DFT results

Q: What does r2SCAN give for the (110) surface of Mn2GaAl (Pmmm) (13.0 Å film) (remark: doubtful)?
A: The N(EF) is 0.446 states/eV per atom and the spin polarization P close to the Fermi level is -22.82 %.

Q: What does PBE give for the beta-cobalt(111) surface (d_slab = 22.1 Å)?
A: The N(EF) is 1.094 states/eV per atom, the spin polarization P close to the Fermi level is -71.29 % and the highest spin magnetic moment among all atomic sites is 1.759 Bohr magnetons.

Task: estimate the PBE+D3(BJ) result for rhombohedral tantalum disulfide (R3̄m).
Answer: N(EF) 0.486 states/eV per atom and Fermi-surface average of vF 6.053 10⁵ m/s

Q: What does LDA give for the (110) surface of B2 MgSc (Pm-3m) (7.6 Å film)?
A: The N(EF) is 1.301 states/eV per atom.